Computed values

The C$_\text{i}$ defect in 4H-SiC (space group P6$_{3}$mc) (N↑ − N↓ equivalent to 2 μB at q = 0 and 1 μB at q = -1, higher-lying local minimum at q = 0) was studied in HISS (remark: such barriers missed their lab check, and real ones can be far lower), where its classical e⁻ capture barrier (CCD curve crossing, q$_{initial}$ = 0) equals 0.01 eV, its Marcus barrier for electron capture in charge state 0 equals 0.02 eV and its Marcus barrier for hole capture in charge state -1 equals 0.73 eV. Within harmonic transition-state theory on RPBE//rev-vdW-DF2, the CH$_{2}$CHC(O)CHCCHC + O → CHCHC(O)CHCCHC + OH reaction with all species adsorbed on Ni(111) is found to have a log10(k$_{f}$/s⁻¹) at 200 °C, per site at unit coverages of -2.4, a log10(k$_{f}$/s⁻¹) at 300 °C, per site at unit coverages of 0.3, a log10(k$_{f}$/s⁻¹) at 400 °C, per site at unit coverages of 2.2 and a log10(k$_{rev}$/s⁻¹) at 300 °C, per site at unit coverages of 3.1. The reaction O-H* + Hf(MeCp)2Me2 → O-Hf(MeCp)Me2* + MeCpH (Hf(MeCp)2Me2 = dimethylbis(methylcyclopentadienyl)hafnium) at a full inhibitor layer of aniline (bound by aniline + OH* → C6H6N* + H2O; 4.2 per nm²) on amorphous HfO$_{2}$ surface with an OH density of 6.7 nm⁻² (supercell area 1.19 nm², p$_{gas}$ = 10 Pa) was studied in transition-state theory on ωB97M-V//r2SCAN+rVV10 (remark: not checked against measurements; crowded by its periodic images; from a constrained structure, not a true saddle; one patch of a glass that a learned potential made; the final products' energy is unknown; with estimated vibrations), where its log10(r$_{net}$ / s⁻¹) per site at 150 °C, competing reactions neglected equals -73.0, its log10(r$_{net}$ / s⁻¹) per site at 250 °C, competing reactions neglected equals -59.6 and its log10(r$_{net}$ / s⁻¹) per site at 350 °C, competing reactions neglected equals -50.4. Within r2SCAN+rVV10, polar orthorhombic (Pca21) Hf0.5Zr0.5O2 with Al on 12.5% of the cation sites and compensating vacancies on 3.12% of the O sites ((001) film at 0% biaxial strain, one quasi-random Hf14Zr14Al4O62 cell, single domain, axis 1 the long one and 3 along the polarization as counted from fluorite) (remark: a more distorted form of the stress-free polar phase is lower; linear only in small strains) is found to have a clamped-ion piezoelectric coefficient e33 of 0.48 C/m², an ion-relaxation contribution to e33 of -5.37 C/m² and a clamped-ion elastic constant C33 of 446 GPa. Within GGA-PBEsol, polar orthorhombic (space group No. 29) ZrO$_{2}$ co-substituted with Y (6.25% of cation sites) and Ge (3.12% of cation sites) plus compensating O-site vacancies (1.56% of O sites) (stress-free, Zr$_{29}$Y$_{2}$GeO$_{63}$ SQS supercell, one configuration) (remark: not checked against measurements) is found to have a unit-cell parameter a of 5.254 Å, a unit-cell parameter b of 5.068 Å and a unit-cell parameter c of 5.094 Å. gaseous GaCpCl2⁻ (doublet, rearranged, anion of: dichloro(cyclopentadienyl)gallium) was studied in ωB97X-D3(BJ), where its ZPVE equals 2.312 eV. the reaction MoF5* + H* → MoF4* + HF* on Si-terminated tetragonal MoSi2(112) was studied in harmonic transition-state theory on RPBE//rev-vdW-DF2 (remark: only an estimate, as no saddle converged; further bonds break past the saddle), where its log10(k$_{f}$/s⁻¹) at 200 °C, per site at unit coverages equals -4.9, its log10(k$_{f}$/s⁻¹) at 300 °C, per site at unit coverages equals -1.6, its log10(k$_{f}$/s⁻¹) at 400 °C, per site at unit coverages equals 0.8 and its log10(k$_{rev}$/s⁻¹) at 300 °C, per site at unit coverages equals 4.1. the elementary step BH$_{2}$OH* + * → BH$_{2}$* + OH* on Mo(110) was studied in rev-vdW-DF2 (remark: this method missed its lab check), where its activation energy from the adsorbed reactant equals 0.72 eV and its transition-state level on the energy profile, with the gas-phase reactant as zero equals -1.46 eV. Si (space group Fd-3m) ((111)[11-2] shear superimposed on a constant hydrostatic tensile stress of 2 GPa, other stress components relaxed, stress and strain relative to the hydrostatic state) was studied in r²SCAN (remark: on a k-mesh that may miss the band edges), where its calculated E$_{gap}$ (shear strain = 17.5%) equals 0.00 eV, its calculated E$_{gap}$ (shear strain = 21%) equals 0.00 eV, its calculated E$_{gap}$ (shear strain = 24.5%) equals 0.00 eV, its calculated E$_{gap}$ (shear strain = 28%) equals 0.00 eV, its calculated E$_{gap}$ (shear strain = 31.5%) equals 0.00 eV and its calculated E$_{gap}$ (shear strain = 35%) equals 0.00 eV. An In atom (bonded to 5 O; to 6 O without the defect; 2.32 Å from the defect) at an O vacancy (charge +2; the missing O was bonded to 3 In and 1 Ga; nearest metals In at 2.2 Å, Ga at 2.3 Å, In at 2.3 Å, In at 2.8 Å and Ga at 3.1 Å) in non-crystalline In-Ga oxide of metal composition In:Ga = 3:1 was studied in r²SCAN (remark: such values missed their lab check, which had only other elements; a learned potential made the glass; the sign means little, as η is near 1), where its ¹¹⁵In quadrupolar coupling constant C_Q equals 346 MHz and its η$_{Q}$ equals 0.95. the gas-phase reaction ZnCl(NC4H8) → ZnCl + NC4H8 (NC4H8: pyrrolidino) was studied in a collision-limit estimate on ωB97M(2)//PBE0-D3(BJ) (remark: not checked against measurements), where its upper-bound log10 k(p→∞) at 200 °C, with k in s⁻¹ equals -12.7, its upper-bound log10 k(p→∞) at 300 °C, with k in s⁻¹ equals -7.2 and its upper-bound log10 k(p→∞) at 400 °C, with k in s⁻¹ equals -3.4. Within r2SCAN ΔSCF on r2SCAN+rVV10 geometries, a C atom (bonded to 3 H and C) of intact adsorbed EtSH on amorphous Al$_{2}$O$_{3}$ bearing 7.2 fluorine atoms per square nanometer (0.90 nm⁻² coverage) (remark: its lab check passed, but had no case like this; one small patch, and a learned potential made the glass; the surface is metastable, as it has a lower form; a bond of the surface opens) is found to have a C 1s BE (vs. E$_{vac}$ of the adsorbate-free surface, one-point calibration to experiment) of 291.27 eV. Within PBE0-D3(BJ)//ωB97X-D3(BJ), the formation of the SiH⁺/SiH$_{3}$⁻ ion pair in electron collisions with free SiH$_{3}$SiH molecules (remark: not checked against measurements) is found to have a thermochemical onset at 0 K of 9.35 eV. An O atom (in ClMoO2; bonded to Mo, and to Zr of the surface; one of 2 alike) of the adsorbed product of the step O-H* + MoO2Cl2 → O-MoO2Cl* + HCl on hydroxyl-covered monoclinic ZrO$_{2}$(-111) with a bridging OH density of 4.5 × 10¹⁴ cm⁻² (0.75 nm⁻² coverage) was studied in r2SCAN+rVV10 (remark: the product may have lower forms), where its oxygen–molybdenum bond length equals 1.75 Å, its r(O_ads–Zr_surf) equals 2.33 Å and its height relative to the topmost heavy atom of the surface before adsorption equals 0.7 Å. Within r2SCAN+rVV10//rev-vdW-DF2, CHCHC(a) → CHC(a) + CH(a) on the (110) face of CsCl-prototype RuSi terminated by both Ru and Si (remark: not checked against measurements) is found to have a reaction energy E$_{rxn}$, non-interacting separate adsorbates of 0.94 eV. Within r2SCAN+rVV10, the Al_n cluster (n = 4) adsorbed on a 1T-phase PtSe$_{2}$ monolayer (lowest-energy isomer identified, without surface reaction) (remark: this method missed its lab check; rests on an intact structure that is metastable against reacting with the surface; the flat form isn't level) is found to have a binding energy per atom relative to isolated adatoms (positive = bound) of 0.47 eV, an adatom detachment energy (one atom, final state an isolated adatom) of 0.88 eV, a formation energy per atom relative to the bulk metal of 1.25 eV, a binding energy per atom relative to free atoms (positive = bound) of 2.48 eV and a dissociation energy into adsorbed 2-atom and 2-atom clusters of 1.50 eV. Within RPBE//rev-vdW-DF2, an adlayer of Me-amd on Ru(10-11) (0.93 nm² cell, Me-amd: N,N'-dimethylacetamidinate) (remark: not checked against measurements) is found to have an average formation energy per adsorbate at a coverage of 1.1 nm⁻², relative to gas-phase CH$_{4}$, NH$_{3}$ and H$_{2}$ of 4.55 eV, an average formation energy per adsorbate at a coverage of 2.2 nm⁻², relative to gas-phase CH$_{4}$, NH$_{3}$ and H$_{2}$ of 4.85 eV and an average formation energy per adsorbate at a coverage of 3.2 nm⁻², relative to gas-phase CH$_{4}$, NH$_{3}$ and H$_{2}$ of 5.18 eV. Within ωB97M-V without VV10//ωB97X-D3(BJ), gaseous MoF5(NCO) (name: pentafluoro(isocyanato)molybdenum) (remark: not checked against measurements) is found to have an orientationally averaged static electronic polarizability of 11.5 Å3. the aqueous-phase peracetic acid oxidation of the Si-Ge bond in a Si(SiH$_{3}$)$_{2}$(OH)-GeH$_{3}$ cluster representing SiGe (3 extra explicit H2O, [etchant] = 1 M, multistep oxidation pathway) was studied in r2SCAN-D4/SMD//B3LYP-D4 (remark: this method missed its lab check; the change with temperature is unreliable; ωB97M-V's barriers for Ge and SiGe are far above those from measured etch rates), where its log10 of the reaction rate per bond in 1/s from the Eyring equation at 80 °C with 1 M etchant equals 1.2. an isolated slab with 8 metal-atom layers built from bulk P42/nmc Hf$_{0.5}$Zr$_{0.5}$O$_{2}$ in the (112) orientation (top and bottom each with 1 extra O as peroxide per 37 Å² cell, alternating atomic layers of Hf and Zr, (hkl) in the 3.6 × 3.6 × 5.2 Å setting) was studied in PBEsol on r2SCAN+rVV10 geometries (remark: not checked against measurements; rough, as the bare film leaves this phase), where its energy of the peroxide-bearing film minus that of the bare film and the O$_{2}$ consumed, per added O equals -0.155 eV. Within GGA-PBEsol, randomly placed interstitial C atoms in RhAl (space group Pm-3m) (11.8 per 100 lattice sites) (remark: a cell changed shape, which a film might not allow; not fully relaxed) is found to have a volumetric mass density of 7.70 g/cm³ and a volumetric strain with respect to the ideal crystal with an equal number of sites (error bar of at least 0.5 percentage points) of 9.1 %. Within r2SCAN+rVV10, the tetragonal polymorph of Hf$_{0.5}$Zr$_{0.5}$O$_{2}$ (P42/nmc) with cerium replacing 18.8% of the host cations (stress-free, Hf$_{13}$Zr$_{13}$Ce$_{6}$O$_{64}$ SQS supercell, one configuration) (remark: the tetragonal cell is distorted, and is tetragonal only on average) is found to have a Ce effective coordination number of 7.6, an average bond length of Ce of 2.311 Å, a Hf effective coordination number of 6.5, an average bond length of Hf of 2.124 Å, a Zr effective coordination number of 6.9 and an average bond length of Zr of 2.168 Å. Interstitial Co in 2H-WS2 (space group P63/mmc) was studied in HSE (remark: a lower state may be missing; less sure for a partly filled d or f shell; this method missed its lab check), where its (+/0) charge transition level above the VBM equals 1.08 eV, its (+/0) charge transition level below the CBM equals 0.51 eV, its (0/-) charge transition level above the VBM equals 1.41 eV and its (0/-) charge transition level below the CBM equals 0.18 eV. Within rev-vdW-DF2, CH$_{3}$C(CH$_{2}$)CH$_{2}$ on the Al-terminated (110) surface of Al$_{3}$Ta is found to have a nearest-neighbour C_ads–Al_surf distance of 2.17 Å and a longest C-C bond length in the adsorbate of 1.50 Å. Within HSE06 on r2SCAN geometries, an O atom (bonded to 3 In and 1 Ga at 1.90 to 2.46 Å) in non-crystalline InGaZnO$_{4}$ formed by cooling at 270 kelvin per picosecond (no defects, quench #6) (remark: such values missed their lab check; a learned potential made the glass) is found to have a ¹⁷O NMR quadrupolar coupling parameter C_Q of 2.32 MHz. Within r2SCAN+rVV10, the band of the Si-O stretch of O bonded to Mo and Si (mixed with the Mo-O stretch of O bonded to Mo and Si; motion of the slab's own bonds; one mode per cell) at the reacting site after the step O-H* + MoOCl4 → O-MoOCl3* + HCl on α-cristobalite SiO$_{2}$(101) slab bearing 4.9 single silanols (≡Si-OH) per square nanometer of surface (cell area 1.6 nm²) (remark: not checked against measurements; the product may have lower forms) is found to have an IR intensity per cell with the field normal to the surface of 350 km/mol. the Σ59 (7-13)[11-2] symmetric tilt grain boundary in CsCl-type IrAl was studied in PBEsol + Landauer transport (remark: the same calculation in r2SCAN missed its lab check on pure metals' clean boundaries; may not be converged), where its Sharvin-corrected specific resistance equals 6.80 fΩ m², its mean reflection coefficient for electrons equals 69.2 % and its Landauer–Büttiker conductance per unit area equals 0.1018 ×10¹⁵ S/m². Within ωB97M-V//PBE0-D3(BJ), the gas-phase reaction W(C2Me2)(CO)5 → W(CO)5 + butyne (C2Me2: 2-butyne, butyne: 2-butyne) (remark: this method missed its lab check) is found to have a bond dissociation enthalpy at 298 K of 131.3 kJ/mol, a free energy change ΔG for the reaction at 298 K, 1 bar of 84 kJ/mol, a free energy change ΔG for the reaction at 500 K, 1 bar of 51 kJ/mol and a free energy change ΔG for the reaction at 700 K, 1 bar of 19 kJ/mol. Within r²SCAN, diamond-structure Ge (Fd-3m) in which Ga replaces 0.781% of the atoms (N_Ga = 3.4×10²⁰ cm⁻³) (periodically doped with neutral impurities, r2SCAN cell parameters from before doping) is found to have a direction-averaged linear strain of the lattice at zero stress of 0.001 % and a doping-induced linear strain coefficient β (ε = βN) of 0.03 Å3. Interstitial H in 2H-MoSe2 (space group P63/mmc) (in the growth that favours it most, with chemical potentials relative to the elements of -0.71 eV for H) was studied in r2SCAN+rVV10 with HSE06 band edges (remark: not checked against measurements), where its defect formation energy of the +1 charge state for E$_{F}$ at the valence band edge equals 0.89 eV, its defect formation energy of the 0 charge state for E$_{F}$ at the valence band edge equals 1.95 eV, its defect formation energy of the -1 charge state for E$_{F}$ at the valence band edge equals 3.29 eV and its formation energy (E$_{F}$ = E$_{g}$/2) equals 1.59 eV. Within PBE0-D3(BJ) on r2SCAN+rVV10 geometries, the reaction Hf-O + NH3 → Hf-NH2 + H-O of one molecule with one Hf-O bond in amorphous-phase HfSiO$_{4}$ (reaction at one typical 2.07 Å bond, where the attacked Hf has 6 O ligands and the departing O binds 1 Si and 2 Hf at 100° and 141° to that bond) (remark: the same calculation in r2SCAN+rVV10 missed its lab check on reaction energies; a learned potential made the glass; other bonds change too; the search is unsure in glasses with a metal; the attacked bond doesn't fully break) is found to have an energy of reaction from the separated gas molecule and glass, negative when energetically favored of 0.55 eV. Within r2SCAN-D4//ωB97X-D3(BJ), the gas-phase oxidative addition Ir(C2H4)(acac) + H2O → IrH(C2H4)(acac)(OH) (acac: acetylacetonate) (remark: the same calculation in ωB97M-V missed its lab check on activation energies) is found to have a ΔH‡ (298 K, singlet path, vs. separated reactants) of -71.9 kJ/mol.